First-principles data

When substitutional Mn on the Zn site (Mn_Zn) (site 1 of 2) in CdHg₂Zn₂Se₅ in No. 8 (1-in-6 replacement) is calculated with DFT (r2SCAN), the net spin moment of the cell is 5 μB and the largest spin moment on one atom is 4.441 μB. When a neutral missing Ag atom (v_Ag) in BaTbAgTe₃ in No. 63 (calculated in a cell of 36 atoms) is calculated with DFT (PBEsol) (remark: not the ground state; doubtful), the net spin moment of the cell is 36.25 μB and the largest spin moment on one atom is 5.846 μB. We ran DFT (PBEsol) on substitutional Au on the Al site (Au_Al) in Rh2O3(II)-type Al₂O₃ (1-in-16 replacement) and found that its net spin moment of the cell is 2 μB and its largest spin moment on one atom is 0.831 μB. When substitutional Nb on the Cu site (Nb_Cu) in chalcopyrite CuAlTe₂ (1-in-8 replacement) is calculated with DD-RSH-CAM, the net spin moment of the cell is 2 μB and the largest spin moment on one atom is 1.264 μB.